DFT results

When Al3 Ge2 Y3 (space group Cmcm, #63) is calculated with r²SCAN, the unscreened plasma energy of free electrons is 2.99 eV, the least unscreened plasma energy over polarisations is 2.88 eV, the lowest plasmon is 14.69 eV, the sunlight absorbed by an opaque piece is 47 %, the daylight through a 10 nm film is 23 % and the width of hyperbolic range is 0.00 eV.
We ran r²SCAN on TiMnGe2 (space group Pbam) and found that its energy of formation is -0.40 eV per atom.
We ran r²SCAN on Cl1 Cs1 O3 U1 (space group P2_1/m, #11) and found that its electron mass (along b) is 7.3 m_e.
We ran r²SCAN+U on Cr1 Dy1 O4 (space group I4_122, #98) (remark: 4f levels left out; 4f moments left out) and found that its gap slope with pressure is 1.9 meV/GPa, its theoretical gap slope with log volume is -0.27 eV, its theoretical least direct gap slope with log volume is 0.19 eV, its log moment slope with log volume is 0.38 and its hydrostatic bulk modulus is 141 GPa.